r²SCAN+rVV10 gives layered hexagonal phase of Al₀.₆₇Sc₀.₃₃N containing calcium at 2.08% and silicon at 2.08% of the cation sites, constrained to stay flat (zero stress, one Al₃₀Sc₁₆SiCaN₄₈ special quasirandom structure (SQS)) a Bader charge of Al (average) of 2.51 e, a Bader charge of Sc (average) of 1.88 e, a Bader charge of Ca (average) of 1.38 e, a Bader charge of Si (average) of 3.12 e and a Bader charge of N (average) of -2.29 e.
r²SCAN+rVV10 predicts that zb-AlN:Be,Ge with Be on 8.33% and Ge on 8.33% of cation sites (zero stress, one Al₄₀Be₄Ge₄N₄₈ special quasirandom structure (SQS)) has a Bader charge of Al (average) of 2.49 e, a Bader charge of Ge (average) of 2.04 e, a Bader charge of Be (average) of 1.73 e and a Bader charge of N (average) of -2.39 e.
r²SCAN+rVV10 gives rock salt Al0.75Sc0.25N with As on 2.08% of the anion sites (stress-free, one quasi-random Al36Sc12N47As cell) a Bader charge of Al (average) of 2.52 e, a Bader charge of Sc (average) of 1.89 e, a Bader charge of N (average) of -2.37 e and a Bader charge of As (average) of -2.26 e.